Simulation summary

## Cs2AgCuO2 (space group C2/m), (010) surface, 8.9 Å film
revPBE results
electron affinity (EA): 1.0 eV

## PbSnSSe (space group R3m), (11-20)-oriented surface, 4.3 Å slab
PBE0@PBE results
electron affinity (EA): 2.9 eV

## alpha-cadmium(II) sulfate, (100)-oriented surface, 13.0 Å slab
r2SCAN results
electron affinity (EA): 4.3 eV

## ZrSnSe4 (space group Imma), (110)-oriented surface, 8.2 Å slab
RPBE results
electron affinity (EA): 5.3 eV

## gallium monosulfide (GaS) (space group P6_3mc), freestanding sheet, 2 ML
MS2 results
electron affinity (EA): 3.8 eV

## BiSb3S4Te2, sheet
r2SCAN results
remark: doubtful
electron affinity (EA): 4.9 eV

## r-boron nitride (space group R3m), freestanding sheet, 3 ML
rev-vdW-DF2 results
remark: doubtful
electron affinity (EA): 1.8 eV
expt.: BN (cubic, F-43m): electron affinity = -0.3 eV

## orthorhombic perovskite strontium zirconium oxide (space group Pnma), (100)-oriented surface, 11.6 Å slab
PBEsol results
electron affinity (EA): 2.3 eV